1. gaseous [AlH3]2, name: aluminium trihydride dimer: G0W0@ωB97X-D3(BJ)//ωB97X-D3(BJ) binding energy of occupied level 1, counted from the highest, with levels of like energy grouped 11.5 eV
2. amorphous InZnO_x (In/Zn = 2/1), O atom (bonded to 4 In at 2.15 to 2.37 Å), quenched sample no. 4, free of defects: r2SCAN with semicore states (remark: such values missed their lab check; a learned potential made the glass) oxygen-17 quadrupolar coupling C_Q 3.69 MHz